First-principles data

Task: estimate the HSE06 ΔSCF on r²SCAN geometries result for the O atom (of those within 4 Å) whose 1s level changes most at interstitial H (charge -1) in a-Ga-Zn-O (cation ratio Ga:Zn = 1:2) (remark: not checked against measurements; a learned potential made the glass; some sites include a lasting rearrangement of the glass; most sites probably have a lower form).
Answer: scatter (1σ) of the core-level O 1s binding-energy shift (over 8 sites) 0.26 eV

Q: What does rev-vdW-DF2 give for CO adsorbed on Si-terminated NiSi2(111) (remark: this method missed its lab check)?
A: The adsorption energy (negative if bound) is -0.26 eV and the formation energy (against CH4(g), H2O(g) and H2(g)) is 2.49 eV.

Task: estimate the r2SCAN result for hcp Ru(0001) with 7.9 Ti atoms per nm², deposited at random and annealed (mean of 2 samples, 101 Å² surface cell) (remark: the added atoms have clustered; the samples are probably one ordered structure).
Answer: mean Ru-Ti bond length between added atoms and the substrate 2.63 Å

Q: What does PBEsol give for Zn-Mo co-doped wurtzite AlN with 6.25% Zn and 2.08% Mo on the cation sites (zero pressure, single Al44Zn3MoN48 SQS realization, uniform (no nucleation or domain walls) switching through the layered hexagonal structure) (remark: the same calculation in r2SCAN+rVV10 missed its lab check; real films switch at far lower fields)?
A: The intrinsic coercive field from the path's steepest slope (forward) is 24.0 MV/cm and the intrinsic coercive field from the path's steepest slope (backward) is 24.9 MV/cm.